1. Hf<sub>2</sub>ZrIn (P4/mmm, tetragonal): AM05 lowest zone-centre optic mode frequency (negative when imaginary) 81.02 cm^-1
2. NbPt2 (Immm), +3% shear strain between [100] and [001]: HSE06 hybrid DFT lowest zone-centre optic mode frequency (negative when imaginary) 107.2 cm^-1
3. TiIr<sub>5</sub> (Cmmm, orthorhombic): PET-OMat-S (machine-learned potential) lowest zone-centre optic mode frequency (negative when imaginary) 94.64 cm^-1
4. Al<sub>2</sub>NP (P3m1, trigonal), at a pressure of 5 GPa: DFT (PBEsol) lowest zone-centre optic mode frequency (negative when imaginary) 141.4 cm^-1
5. Mg2Zn3S3Te2 (R3m), +2% uniaxial strain along [1-100]: r2SCAN meta-GGA lowest zone-centre optic mode frequency (negative when imaginary) 29.40 cm^-1
6. AlPGeS (P3m1, trigonal): r²SCAN+D3(BJ) lowest zone-centre optic mode frequency (negative when imaginary) 84.39 cm^-1
7. MgZrN<sub>2</sub> (R-3m, rhombohedral): DFT (PBEsol) lowest zone-centre optic mode frequency (negative when imaginary) 169.4 cm^-1, relative permittivity ε<sub>r</sub> (electronic contribution, averaged over directions) 8.826, isotropic average of the lattice thermal conductivity tensor at 300 K 17.15 W/(m·K), phonon thermal conductivity κ<sub>ph</sub> in the plane normal to c at 300 K 19.79 W/(m·K), c-axis lattice thermal conductivity at 300 K 11.87 W/(m·K), isotropic average of the lattice thermal conductivity tensor at 300 K in the absence of isotopic disorder 17.84 W/(m·K)
8. YScInN<sub>3</sub> (P3m1, trigonal): PET-MAD-S 1.6 (machine-learned potential) lowest zone-centre optic mode frequency (negative when imaginary) 112.1 cm^-1, isotropic average of the lattice thermal conductivity tensor at 300 K 9.391 W/(m·K), phonon thermal conductivity κ<sub>ph</sub> in the plane normal to c at 300 K 9.757 W/(m·K), c-axis lattice thermal conductivity at 300 K 8.659 W/(m·K), isotropic average of the lattice thermal conductivity tensor at 300 K in the absence of isotopic disorder 9.396 W/(m·K)
9. ZrTiIr (Imma, orthorhombic): DFT (PBEsol) lowest zone-centre optic mode frequency (negative when imaginary) 93.63 cm^-1, λ 0.390, conduction-electron mean free path at 300 K 3.773 nm
10. MnCo2Sn (Fm-3m), +1.5% uniaxial strain along [110]: HSE06 hybrid DFT (remark: doubtful) lowest zone-centre optic mode frequency (negative when imaginary) 147.2 cm^-1
11. SnGeCO<sub>6</sub> (P312, trigonal): SOGGA11 lowest zone-centre optic mode frequency (negative when imaginary) -471.8 cm^-1
12. potassium cyanide (Pmmn, orthorhombic), +4.5% [001]/[100] shear strain: r2SCAN meta-GGA lowest zone-centre optic mode frequency (negative when imaginary) 55.96 cm^-1, relative permittivity ε<sub>r</sub> (electronic contribution, averaged over directions) 2.026, mean long-wavelength refractive index 1.423; vs measured: unstrained KCN (Fm-3m): refractive index 1.41 (single crystal, at 589 nm, 298 K)